At the DFT-r2SCAN level, a (170)-oriented tungsten aluminum boride MAB phase surface shows a vacuum work function of 4.4 eV.

At the DFT-r2SCAN level, a (121)-oriented DyNiB₄ surface (Pbam, #55) (spin polarisation off) shows a vacuum work function of 3.9 eV.

According to DFT-r2SCAN, a (110)-oriented Ta₂VRe₂ surface (I4/mmm, #139) has a vacuum work function of 4.7 eV.

According to DFT-r2SCAN, a (111)-oriented Co₃TiO₈ surface (P2₁/c, #14) has a vacuum work function of 7.2 eV.

At the DFT-r2SCAN level, a (010)-oriented FeIrSb₅Te surface (C2/m, #12) (spin polarisation off) shows a vacuum work function of 4.6 eV.

At the DFT-r2SCAN level, a (101)-oriented CaBe₂Ge₂ surface (P4/nmm, #129) shows a vacuum work function of 3.1 eV.

At the DFT-r2SCAN level, the (102) surface of Cu3Al (Pmmn) shows a vacuum work function of 4.8 eV.

According to DFT-r2SCAN, a (011̄8)-oriented NaGa₂As₂ surface (R3̄m, #166) has a vacuum work function of 3.7 eV.

At the DFT-r2SCAN level, a (101̄1)-oriented Ti₅Pt₃ surface (P6₃/mcm, #193) shows a vacuum work function of 3.8 eV.

According to DFT-r2SCAN, a (131)-oriented LaNiSn₂ surface (Cmcm, #63) (spin polarisation off) has a vacuum work function of 3.8 eV.

According to DFT-r2SCAN, a (021)-oriented orthorhombic perovskite CeMnO₃ surface has a vacuum work function of 3.7 eV.

At the DFT-r2SCAN level, the (110) surface of Fe2Pd (Fd-3m) shows a vacuum work function of 4.2 eV.

At the r2SCAN+rVV10 level, a (131̄)-oriented Pd₂Pt surface (C2/m, #12) shows a vacuum work function of 5.5 eV.

According to DFT-r2SCAN, the (100) surface of ThGe (Fm-3m) has a vacuum work function of 3.9 eV.

According to DFT-r2SCAN, a (101̄0)-oriented TlTiS₂ surface (P6₃/mmc, #194) has a vacuum work function of 3.7 eV.

According to DFT-r2SCAN, the (013) surface of Au3Hg (Pmma) has a vacuum work function of 4.9 eV.

According to DFT-r2SCAN, a (113)-oriented Ni₄BeSi surface (P4/mmm, #123) (spin polarisation off) has a vacuum work function of 5.0 eV.

At the DFT-r2SCAN level, a (100)-oriented Zr₂GeN₄ surface (Fd3̄m, #227) shows a vacuum work function of 4.7 eV.

At the r2SCAN+rVV10 level, a (201)-oriented TiNb₂ surface (P2₁/m, #11) shows a vacuum work function of 4.6 eV.

At the DFT-r2SCAN level, the (112̄3) face of RhB (rhodium monoboride) (P6₃/mmc, #194) shows a vacuum work function of 4.9 eV.

According to DFT-r2SCAN, the (10-11) surface of Li4Ga2Al (R-3m) has a vacuum work function of 2.8 eV.

According to DFT-r2SCAN, a (100)-oriented BaPd₂O₃ surface (I4₁/amd, #141) has a vacuum work function of 3.8 eV.

According to DFT-r2SCAN, a (101̄2)-oriented PdAg surface (P6₃/mmc, #194) has a vacuum work function of 4.8 eV.

According to DFT-r2SCAN, the (001) surface of W2IrAl2 (I4/mmm) has a vacuum work function of 4.3 eV.

According to r2SCAN+rVV10, the (131) surface of W5Mo (Cmmm) has a vacuum work function of 4.9 eV.

At the DFT-r2SCAN level, a (102)-oriented Ta₃Ru surface (P4/mmm, #123) shows a vacuum work function of 4.6 eV.

According to DFT-r2SCAN, a (112̄0)-oriented Ti₅Si₃C surface (P6₃/mcm, #193) has a vacuum work function of 4.6 eV.

At the r2SCAN+rVV10 level, a (331)-oriented cubic Laves phase TaCr₂ surface (spin polarisation off) shows a vacuum work function of 4.2 eV.

According to DFT-r2SCAN, a (010)-oriented RuBeSi surface (Fdd2, #43) has a vacuum work function of 4.5 eV.

According to DFT-r2SCAN, a (112̄3)-oriented ScZr₄Os₅ surface (R3̄m, #166) has a vacuum work function of 3.9 eV.

At the DFT-r2SCAN level, a (101̄0)-oriented SrGa₂As₂ surface (P6₃/mmc, #194) shows a vacuum work function of 3.4 eV.

At the DFT-PBEsol level, the (111) face of NbP₂ (niobium diphosphide) (C2/m, #12) shows a vacuum work function of 4.7 eV.